HfGeSi2O8 (Pmm2), neutral Ge-on-Si antisite (site 2 of 4), 24-atom cell; HSE06@PBE; computed widest gap near the Fermi level: 4.628 eV; computed gap between filled and empty levels: 4.628 eV
CdHgBe3Se5 (cadmium mercury beryllium selenide) (Imm2); r2SCAN0; computed widest gap near the Fermi level: 3.096 eV; computed gap between filled and empty levels: 3.096 eV